Calculated properties

compound & symmetry & functional & remark & alloy formation enthalpy from the P$\bar{3}$m1 parent compounds NaHf$_{2}$N$_{3}$ and NaZr$_{2}$N$_{3}$ [meV atom⁻¹] \\
\hline
NaHfZrN$_{3}$ & C2/m & SOGGA & doubtful: it includes the strain energy of another functional's geometry & 1.596 \\